compound; space group; method; result
Sr2Ca2Mn3FeO12; Pm; r2SCAN+U; "mean net atomic charge of Sr from Bader analysis 1.61 e; mean net atomic charge of Ca from Bader analysis 1.62 e; mean net atomic charge of Mn from Bader analysis 2.00 e; mean net atomic charge of Fe from Bader analysis 1.97 e; mean net atomic charge of O from Bader analysis -1.21 e"
Cu4GeP10; R3m; DFT-r2SCAN; "mean net atomic charge of Cu from Bader analysis 0.27 e; mean net atomic charge of Ge from Bader analysis 0.47 e; mean net atomic charge of P from Bader analysis -0.15 e"
Ni14PtZn intermetallic; Amm2; DFT-r2SCAN; "mean net atomic charge of Ni from Bader analysis 0.02 e; mean net atomic charge of Pt from Bader analysis -0.76 e; mean net atomic charge of Zn from Bader analysis 0.43 e"
ordered TlI0.8Cl0.2; I4; r2SCAN+rVV10; "mean net atomic charge of Tl from Bader analysis 0.61 e; mean net atomic charge of I from Bader analysis -0.58 e; mean net atomic charge of Cl from Bader analysis -0.73 e"
KThCu2P2 (potassium thorium copper phosphide); P-3m1; DFT-r2SCAN; "mean net atomic charge of K from Bader analysis 0.77 e; mean net atomic charge of Th from Bader analysis 1.86 e; mean net atomic charge of Cu from Bader analysis -0.09 e; mean net atomic charge of P from Bader analysis -1.22 e"
Dy5Si3C; P6_3/mcm; DFT-r2SCAN; "mean net atomic charge of Dy from Bader analysis 1.53 e; mean net atomic charge of Si from Bader analysis -1.89 e; mean net atomic charge of C from Bader analysis -2.00 e"
Y6BiTe5 (yttrium bismuth telluride); C2/m; r2SCAN+rVV10; "mean net atomic charge of Y from Bader analysis 1.64 e; mean net atomic charge of Bi from Bader analysis -1.81 e; mean net atomic charge of Te from Bader analysis -1.61 e"
C3H5CuIN3S; P2_1/c; r2SCAN+rVV10; "mean net atomic charge of Cu from Bader analysis 0.44 e; mean net atomic charge of C from Bader analysis 0.73 e; mean net atomic charge of N from Bader analysis -0.98 e; mean net atomic charge of H from Bader analysis 0.18 e; mean net atomic charge of S from Bader analysis -0.07 e; mean net atomic charge of I from Bader analysis -0.51 e"
ScCu5 intermetallic; P6/mmm; DFT-r2SCAN; "mean net atomic charge of Sc from Bader analysis 1.65 e; mean net atomic charge of Cu from Bader analysis -0.33 e"
Na2LiHgCl5 (sodium lithium mercury chloride); Cmc2_1; r2SCAN+rVV10; "mean net atomic charge of Na from Bader analysis 0.90 e; mean net atomic charge of Li from Bader analysis 0.90 e; mean net atomic charge of Hg from Bader analysis 0.94 e; mean net atomic charge of Cl from Bader analysis -0.73 e"
NbV2Au2 intermetallic; I4/mmm; DFT-r2SCAN; "mean net atomic charge of Nb from Bader analysis 0.19 e; mean net atomic charge of V from Bader analysis 0.68 e; mean net atomic charge of Au from Bader analysis -0.77 e"
K2CoCl2F2; C2/m; r2SCAN+U; "mean net atomic charge of K from Bader analysis 0.88 e; mean net atomic charge of Co from Bader analysis 1.39 e; mean net atomic charge of Cl from Bader analysis -0.76 e; mean net atomic charge of F from Bader analysis -0.81 e"
PdCu5Ga2; Pbam; DFT-r2SCAN; "mean net atomic charge of Pd from Bader analysis -0.56 e; mean net atomic charge of Cu from Bader analysis -0.03 e; mean net atomic charge of Ga from Bader analysis 0.35 e"
ScRh2Sb (scandium rhodium antimonide); P4/mmm; DFT-r2SCAN; "mean net atomic charge of Sc from Bader analysis 1.61 e; mean net atomic charge of Rh from Bader analysis -0.83 e; mean net atomic charge of Sb from Bader analysis 0.04 e"
Y4Ni3FeO12 (yttrium nickel iron oxide); P-1; r2SCAN+U; "mean net atomic charge of Y from Bader analysis 2.25 e; mean net atomic charge of Ni from Bader analysis 1.41 e; mean net atomic charge of Fe from Bader analysis 1.93 e; mean net atomic charge of O from Bader analysis -1.26 e"
BaYCuFeO5; P4mm; r2SCAN+U; "mean net atomic charge of Ba from Bader analysis 1.57 e; mean net atomic charge of Y from Bader analysis 2.25 e; mean net atomic charge of Cu from Bader analysis 1.09 e; mean net atomic charge of Fe from Bader analysis 1.79 e; mean net atomic charge of O from Bader analysis -1.34 e"
Sr6Zn5Ga; Cmmm; DFT-r2SCAN; "mean net atomic charge of Sr from Bader analysis 1.24 e; mean net atomic charge of Zn from Bader analysis -1.19 e; mean net atomic charge of Ga from Bader analysis -1.51 e"
SrPt3Ga6 intermetallic; P2_1/m; DFT-r2SCAN; "mean net atomic charge of Sr from Bader analysis 1.40 e; mean net atomic charge of Pt from Bader analysis -1.38 e; mean net atomic charge of Ga from Bader analysis 0.46 e"
CuAgZnGa intermetallic; F-43m; DFT-r2SCAN; "mean net atomic charge of Cu from Bader analysis -0.13 e; mean net atomic charge of Ag from Bader analysis -0.36 e; mean net atomic charge of Zn from Bader analysis 0.31 e; mean net atomic charge of Ga from Bader analysis 0.17 e"
ordered Rb0.5Li0.5HgCl3; R-3; r2SCAN+rVV10; "mean net atomic charge of Rb from Bader analysis 0.89 e; mean net atomic charge of Li from Bader analysis 0.91 e; mean net atomic charge of Hg from Bader analysis 0.95 e; mean net atomic charge of Cl from Bader analysis -0.62 e"
Ca2Co2As2N; C2/m; DFT-r2SCAN; "mean net atomic charge of Ca from Bader analysis 1.43 e; mean net atomic charge of Co from Bader analysis 0.36 e; mean net atomic charge of As from Bader analysis -1.05 e; mean net atomic charge of N from Bader analysis -1.47 e"
Ga2HfCl6; P-31m; r2SCAN+rVV10; "mean net atomic charge of Ga from Bader analysis 0.78 e; mean net atomic charge of Hf from Bader analysis 2.46 e; mean net atomic charge of Cl from Bader analysis -0.67 e"
C10H10Cl6N2Pt; Ibam; r2SCAN+rVV10; "mean net atomic charge of N from Bader analysis -1.36 e; mean net atomic charge of H from Bader analysis 0.23 e; mean net atomic charge of Pt from Bader analysis 1.07 e; mean net atomic charge of C from Bader analysis 0.20 e; mean net atomic charge of Cl from Bader analysis -0.46 e"
TmCu4Al8 intermetallic; I4/mmm; DFT-r2SCAN; "mean net atomic charge of Tm from Bader analysis 1.40 e; mean net atomic charge of Cu from Bader analysis -1.53 e; mean net atomic charge of Al from Bader analysis 0.59 e"
BaMnRuO6 (barium manganese ruthenium oxide); P312; r2SCAN+U; "mean net atomic charge of Ba from Bader analysis 1.71 e; mean net atomic charge of Mn from Bader analysis 2.01 e; mean net atomic charge of Ru from Bader analysis 2.24 e; mean net atomic charge of O from Bader analysis -0.99 e"
BiCu3O2(SeO3)2Cl francisite; -; r2SCAN+U+rVV10; "mean net atomic charge of Bi from Bader analysis 2.09 e; mean net atomic charge of Cu from Bader analysis 1.23 e; mean net atomic charge of Se from Bader analysis 2.08 e; mean net atomic charge of Cl from Bader analysis -0.77 e; mean net atomic charge of O from Bader analysis -1.15 e"
YSc2Ni9; R-3m; DFT-r2SCAN; "mean net atomic charge of Y from Bader analysis 1.68 e; mean net atomic charge of Sc from Bader analysis 1.54 e; mean net atomic charge of Ni from Bader analysis -0.53 e"
BaLaCuS3 (barium lanthanum copper sulfide); Pnma; DFT-r2SCAN; "mean net atomic charge of Ba from Bader analysis 1.48 e; mean net atomic charge of La from Bader analysis 1.88 e; mean net atomic charge of Cu from Bader analysis 0.43 e; mean net atomic charge of S from Bader analysis -1.26 e"
Ba3Ti3O8; P-1; r2SCAN+U; "mean net atomic charge of Ba from Bader analysis 1.52 e; mean net atomic charge of Ti from Bader analysis 2.07 e; mean net atomic charge of O from Bader analysis -1.35 e"
ZrGeF6; P2/c; r2SCAN+rVV10; "mean net atomic charge of Zr from Bader analysis 2.90 e; mean net atomic charge of Ge from Bader analysis 1.60 e; mean net atomic charge of F from Bader analysis -0.75 e"
AgZnScF6 (silver zinc scandium fluoride); P-31c; DFT-r2SCAN; "mean net atomic charge of Ag from Bader analysis 0.83 e; mean net atomic charge of Zn from Bader analysis 1.52 e; mean net atomic charge of Sc from Bader analysis 2.24 e; mean net atomic charge of F from Bader analysis -0.77 e"
cubic ZrC; -; DFT-r2SCAN; "mean net atomic charge of Zr from Bader analysis 2.00 e; mean net atomic charge of C from Bader analysis -2.00 e"